First-principles data

[r2SCAN+rVV10] PuMgRbSe₃ (space group No. 63): net spin moment = 0.0 μB/atom
[DFT (r2SCAN)] K2CuFe(CN)6 (space group C2/m): net spin moment = 0.1 μB/atom
[DFT (r2SCAN)] Co₁₂Sc₂P₇ (space group No. 174): net spin moment = 0.3 μB/atom
[DFT (r2SCAN)] Cu₂Tl₂TeO₆ (space group No. 12): net spin moment = 0.0 μB/atom
[DFT (r2SCAN)] Ca2PdNbO6 (space group P21/m): net spin moment = 0.0 μB/atom
[r2SCAN+U+rVV10] MoCu₅Cl₁₂ (space group No. 12): net spin moment = 0.0 μB/atom
[r2SCAN+U] UK₃Ge₂O₈ (space group No. 164): net spin moment = 0.0 μB/atom
[r2SCAN+rVV10] cubic cesium europium chloride: net spin moment = 1.4 μB/atom